Simulation summary

* Ca₅AuGa₂ (No. 140): DFT-r2SCAN optical dielectric constant (real part, 633 nm) -5.4, ε_2 at 633 nm 14
* Lu₅Ge₃ (No. 193): DFT-r2SCAN optical dielectric constant (real part, 633 nm) 9.9, ε_2 at 633 nm 21